Simulation summary

- Ti at the Σ13 symmetric tilt grain boundary of bcc Mo with boundary plane (510) and tilt axis [001], replacing the most tightly squeezed molybdenum atom, one solute atom for every 0.76 nm²: r2SCAN (remark: this method missed its lab check) E_seg relative to a substitutional site in bulk Mo (negative if bound) 0.15 eV
- Nb at the coincidence interface of Mo(110) with Ti-terminated TiN(111), one solute atom per 0.98 nm², matched at 14:13 surface cells, rotated by 0.8°, TiN strained by 0.2% and -2.7%: RPBE (remark: not checked against measurements; an idealized interface, with no sites tried inside the TiN) segregation energy at the preferred site with respect to the substitutional position in bulk Mo (negative = exothermic) 0.07 eV